DFT results

CS3Y4 (space group I4/mmm, no. 139) by r²SCAN → net magnetic moment 0.0 μB per atom
(211) L12 Ni3Si surface, spin polarization neglected by r²SCAN → surface energy 2.5 J/m²
intermetallic TaNi6Al (space group P6_3/mmc, no. 194) by revTPSS → density 10.26 g/cm³, states at Fermi level 0.16 per eV per atom
(011) intermetallic Ca2Pd3 surface (space group Cmce, no. 64) by r²SCAN → surface energy 1.0 J/m²